Computed values

ZrAuAl2 (Cmcm), (010) surface, 15.3 Å film by HISS → calculated VBM–CBM gap 0.00 eV
La2Pt3InGe4 (lanthanum platinum indium germanide) (#115), neutral vacant Ge site (site 3 of 3), 30-atom cell by HSE06 → N(E) within ~0.4 eV of EF 0.320 states/eV per atom
In3AlZn2Si2N8 (#5) by GGA-PBEsol (remark: doubtful: it relaxed to a cell whose proportions differ from the given one's by over 8%) → directional harmonic mean hole mass ⟨1/mh*⟩⁻¹ 0.584 m0, energy relative to the composition-weighted average of ZnAl2SiN4 and ZnIn2SiN4 in their I-42m forms 12.56 meV/atom
W-Fe-Ir compound WFeIr6 (#123), neutral vacant Ir site (site 1 of 2), 32-atom cell, from the pure elements by r²SCAN → ΔEf 2.89 eV
SrSiV2O8 (#147) by GGA-PBEsol → bulk modulus K 79 GPa
Y-Ga-Al compound YGaAl2 (#123), Sn incorporated on the Al sublattice, 1 in 16 by GGA-PBEsol → N(E) within ~0.4 eV of EF 0.347 states/eV per atom
SrCuNiP2 (I-4m2), (100) surface, 12.0 Å film by HSEsol (remark: doubtful: it includes the strain energy of another functional's geometry) → surface energy σ 1.16 J m-2
NaAgTa2N4 (sodium silver tantalum nitride) (#82) by GGA-PBEsol → ⟨ε∞⟩ 7.221, mean long-wavelength refractive index 2.687
YBiNb2O8 (yttrium bismuth niobium oxide) (#82) by SCAN+rVV10 → directional harmonic mean hole mass ⟨1/mh*⟩⁻¹ 1.607 m0
ZnAl2Te4 (P-42m), In substituting for Al, 1 in 8 by r²SCAN+rVV10 (remark: doubtful: it includes the strain energy of another functional's geometry) → substitutional energy 0.28 eV
CoPTe (#14) by MACE-MPA-0 (machine-learned potential) → volume 16.9 Å3/atom
KAuCl2 (potassium gold chloride) (#194), (11-20) surface plane, 12.4 Å film by HSE06 → E_vac − E_CBM 1.93 eV